r2SCAN predicts that YRh2Sn in P63/mmc has a formation enthalpy of -0.78 eV/atom.
r²SCAN+U predicts that the strontium manganese tungsten oxide Sr3Mn2WO9 in P-3m1, trigonal has a formation enthalpy of -2.72 eV/atom.
r2SCAN gives η-Ti3Cu3O a formation enthalpy of -0.91 eV/atom.
r²SCAN+rVV10 gives the potassium lanthanum uranium selenide K3La3USe8 in R-3m, rhombohedral a formation enthalpy of -1.97 eV/atom.
r²SCAN+rVV10 predicts that C6H14ClNO3Zn in P-1, triclinic has a formation enthalpy of -0.46 eV/atom.
r²SCAN+rVV10 predicts that C17H15NS in P21, monoclinic has a formation enthalpy of 0.00 eV/atom.
r2SCAN predicts that the Ca-Y-Ag-Au compound CaYAgAu in F-43m, cubic has a formation enthalpy of -0.58 eV/atom.
r2SCAN predicts that the La-Mg-In compound La5Mg4In in P4/mmm, tetragonal has a formation enthalpy of -0.23 eV/atom.
r²SCAN+U gives the cesium nickel palladium fluoride Cs2NiPd3F12 in C2/m, monoclinic a formation enthalpy of -2.02 eV/atom.
r²SCAN+U predicts that the potassium magnesium neptunium oxide K4MgNp3O12 in Im-3m, cubic has a formation enthalpy of -2.77 eV/atom.
r²SCAN+rVV10 gives the rubidium strontium beryllium hydride Rb2SrBe2H8 in R-3m, rhombohedral a formation enthalpy of -0.43 eV/atom.
r²SCAN+U predicts that CrPa(PO4)2 in C2/m, monoclinic has a formation enthalpy of -2.76 eV/atom.
r2SCAN gives LaYB12 in P4/mmm a formation enthalpy of -0.55 eV/atom.
r2SCAN predicts that the yttrium rhodium germanide YRhGe2 in R-3m, rhombohedral has a formation enthalpy of -0.82 eV/atom.
r2SCAN gives the Ca-Ag-Al compound Ca3Ag4Al4 in I-43m, cubic a formation enthalpy of -0.27 eV/atom.
r2SCAN gives the strontium rhodium carbide SrRh3C in Pm-3m, cubic a formation enthalpy of -0.11 eV/atom.
r2SCAN gives LaNiRh4Sn2 in R-3m a formation enthalpy of -0.51 eV/atom.
r2SCAN predicts that Ca2Cu4Ga3Si in P-4m2 has a formation enthalpy of -0.33 eV/atom.
r²SCAN+rVV10 predicts that the copper cadmium iodide Cu2CdI4 in P-42m, tetragonal has a formation enthalpy of -0.38 eV/atom.
r²SCAN+U predicts that the cesium vanadium molybdenum oxide CsV2MoO8 in P-1, triclinic has a formation enthalpy of -2.27 eV/atom.
r2SCAN predicts that the francium lead fluoride Fr4Pb3F10 in I4/mmm, tetragonal has a formation enthalpy of -2.69 eV/atom.
r²SCAN+rVV10 gives Sr2CaZnN in P4/mmm a formation enthalpy of -0.49 eV/atom.
r2SCAN gives the Sr-Ca-Mg compound SrCa4Mg in P4/mmm, tetragonal a formation enthalpy of -0.01 eV/atom.
r2SCAN gives Eu2ClF3 in P-4m2, tetragonal a formation enthalpy of -3.63 eV/atom.